Computed values

beta-cristobalite silica [I4̄2d], Be substituting for Si, 1 of 16 replaced by r2SCAN+rVV10 → net spin moment of the cell 2 μB, largest spin moment on one atom 0.385 μB
Ga₄Al₃P₂As₅ [R3m], Fe substituting for Ga (site 3 of 4), 1 of 12 replaced by SCAN+rVV10 → net spin moment of the cell 5 μB, largest spin moment on one atom 3.571 μB
YSc₂N₃ [Pmmn], C substituting for N (next to 4 Sc and 2 Y), 2.78% C substitution by r2SCAN (remark: doubtful: the moment doesn't fit the electron count, so bands are partly filled on this k-mesh) → net spin moment of the cell 0.705 μB, largest spin moment on one atom 0.255 μB
magnesium sesquicarbide (Mg₂C₃) [P2₁/c], Cl substituting for C (2-fold site), 1 of 18 replaced by MGGAC → net spin moment of the cell 1 μB, largest spin moment on one atom 0.171 μB
Rb₂SrCaAs₂ [P4̄m2], Si substituting for As, 1 of 8 replaced by r2SCAN+D3(BJ) → net spin moment of the cell 1 μB
Ag₂SnSbTe₄ [P2/m], Mn substituting for Sb, 1 of 4 replaced by HSE03 → net spin moment of the cell 4.396 μB, largest spin moment on one atom 4.631 μB
NaBe₄As₃ [R3̄m], neutral missing As atom (4-fold site), supercell of 32 atoms by HSE06 (remark: doubtful) → net spin moment of the cell 0.500 μB, largest spin moment on one atom 0.065 μB
X1-LSO, Li substituting for Si, 1 of 4 replaced by PBEsol → net spin moment of the cell 3 μB, largest spin moment on one atom 0.615 μB
PbCd3S4 [Cm], N substituting for S (next to 3 Cd), 1 in 16 by PBEsol → net spin moment of the cell 1 μB, largest spin moment on one atom 0.383 μB
SrBe₂PAs [I4mm], neutral missing Be atom, supercell of 25 atoms by PBEsol+D3(BJ) (remark: doubtful) → net spin moment of the cell 0.000 μB
In₂Al₂BAs₅ [R3m], Hf substituting for In (site 2 of 2), 1 of 8 replaced by r2SCAN (remark: doubtful: the moment doesn't fit the electron count, so bands are partly filled on this k-mesh) → net spin moment of the cell 0.770 μB, largest spin moment on one atom 0.248 μB
Al2MnWO8 [Cmmm], Cd substituting for Al, 1 in 4 by PBEsol → net spin moment of the cell 5 μB, largest spin moment on one atom 2.384 μB
half-Heusler TiPtGe [F-43m], Te substituting for Ge, 25% Te by PBEsol+SOC (remark: doubtful: the moment doesn't fit the electron count, so bands are partly filled on this k-mesh) → net spin moment of the cell 1.833 μB, largest spin moment on one atom 0.445 μB, largest orbital moment on one atom, in size 0.029 μB
Pb₂HgS₂I₂ [C2/m], neutral missing Pb atom, supercell of 35 atoms by r2SCAN → net spin moment of the cell 1.978 μB, largest spin moment on one atom 0.314 μB
Zn₃Se₂Te [C222], Fe substituting for Zn (next to 3 Se and 1 Te), 1 of 12 replaced by r2SCAN+rVV10 → net spin moment of the cell 4 μB, largest spin moment on one atom 3.430 μB
BaH2Ni3V2O10 [R-3m], Fe substituting for Ni, 1 in 6 by r2SCAN (remark: not the ground state) → net spin moment of the cell 14 μB, largest spin moment on one atom 3.430 μB
Ba₃InSe₄Cl [I4/mcm], neutral missing Ba atom (14-fold site), supercell of 36 atoms by r2SCAN+rVV10 → net spin moment of the cell 1.928 μB, largest spin moment on one atom 0.119 μB
SrTiF₅ [C2/c], neutral native F interstitial, supercell of 28 atoms by AM05 → net spin moment of the cell 3 μB, largest spin moment on one atom 0.854 μB
Ba2LaRuO6 [R-3], C substituting for O, 1 in 18 by r2SCAN+D3(BJ) (remark: not the ground state) → net spin moment of the cell 7 μB, largest spin moment on one atom 1.813 μB
strontium dialuminate (SrAl₄O₇) [C2/c], As substituting for O (site 1 of 4), 1 of 28 replaced by SCAN+rVV10 → net spin moment of the cell 1 μB, largest spin moment on one atom 0.339 μB
barium iron tantalate (Ba₂FeTaO₆) [Fm3̄m], neutral missing Ta atom, supercell of 40 atoms by PBEsol (remark: not the ground state; doubtful: the moment doesn't fit the electron count, so bands are partly filled on this k-mesh) → net spin moment of the cell 14.33 μB, largest spin moment on one atom 3.185 μB
NaO [P63/mmc], N substituting for O, 1 in 16 by PBEsol+SOC → net spin moment of the cell 1.001 μB, largest spin moment on one atom 0.457 μB, largest orbital moment on one atom, in size 0.039 μB
sinoite (disilicon dinitride oxide), Mn substituting for Si, 1 of 16 replaced by mBEEF → net spin moment of the cell 2.999 μB, largest spin moment on one atom 2.656 μB
pyrite-type MgSe₂, Br substituting for Se, 1 of 16 replaced by PBEsol → net spin moment of the cell 0.999 μB, largest spin moment on one atom 0.399 μB